{"compound": "Al₆CuZnLa₆Si₄", "space_group": "P6̄2m", "method": "GGA-PBEsol", "cell volume per atom [A^3/atom]": 22}
{"compound": "Cu₅AgP", "space_group": "P4/mmm", "system": "(100) in-plane biaxial strain of +1.2%", "method": "GGA-PBEsol", "cell volume per atom [A^3/atom]": 13}
{"compound": "Al₃NiTi₂", "space_group": "Cmmm", "method": "MACE-MPA-0 (machine-learned potential)", "cell volume per atom [A^3/atom]": 15}
{"compound": "Ti4N3", "space_group": "I4/mmm", "method": "SevenNet-0 (machine-learned potential)", "cell volume per atom [A^3/atom]": 11}
{"compound": "CI₃F₃Si", "space_group": "C2/m", "method": "PET-OMAD-S+D3(BJ) (machine-learned potential)", "remark": "doubtful: it relaxed to a cell whose proportions differ from the given one's by over 8%", "cell volume per atom [A^3/atom]": 26}
{"compound": "Cd₅BeTe₆", "space_group": "P3m1", "system": "(112̄0) in-plane biaxial strain of -2.4%", "method": "r²SCAN", "cell volume per atom [A^3/atom]": 33}
{"compound": "InSr", "space_group": "Cmcm", "method": "GGA-PBEsol", "cell volume per atom [A^3/atom]": 34}
{"compound": "Al₅RuCuCo₂Pt", "space_group": "Cm", "system": "under uniaxial strain of -1.5% in the [010] direction", "method": "SevenNet-l3i5 (machine-learned potential)", "cell volume per atom [A^3/atom]": 14}
{"compound": "PbSrGe₂O₆", "space_group": "Fm3̄m", "method": "vdW-DF3-opt2", "cell volume per atom [A^3/atom]": 11}
{"compound": "B3AlAs4", "space_group": "Amm2", "method": "PBEsol+D3", "cell volume per atom [A^3/atom]": 16}
{"compound": "PbSrK₂I₆", "space_group": "Fm3̄m", "method": "GGA-PBEsol", "cell volume per atom [A^3/atom]": 50}
{"compound": "Ni5Cu", "space_group": "P-6m2", "system": "+1.5% biaxial strain in the (0001) plane", "method": "LDA", "cell volume per atom [A^3/atom]": 10}
{"compound": "AuPt₄Mn₅", "space_group": "P4/mmm", "method": "PET-OMat-S (machine-learned potential)", "remark": "not the ground state", "cell volume per atom [A^3/atom]": 15}
{"compound": "Ta2Ru4CoNi", "space_group": "P4/mmm", "method": "GGA-PBEsol", "cell volume per atom [A^3/atom]": 13}
{"compound": "GaAl₃Ni₄Mn₄Nb₄", "space_group": "P4̄3m", "method": "HSE", "cell volume per atom [A^3/atom]": 13}
{"compound": "Ag₃Sr₂BaO₆", "space_group": "C2/m", "method": "MACE-MPA-0 (machine-learned potential)", "cell volume per atom [A^3/atom]": 16}